{"compound": "a-InGaZnO₄", "system": "O atom (bonded to 2 In, 1 Ga and 1 Zn; 3.41 Å from the defect) at interstitial H (charge +1; as a hydroxyl; nearest metals Zn at 2.4 Å, Ga at 2.5 Å, In at 2.8 Å, In at 2.9 Å and Zn at 2.9 Å)", "method": "DFT-r2SCAN", "remark": "such values missed their lab check; a learned potential made the glass; includes a lasting rearrangement of the glass", "quadrupole coupling C_Q of ¹⁷O [MHz]": 2.10, "field-gradient asymmetry η": 0.67}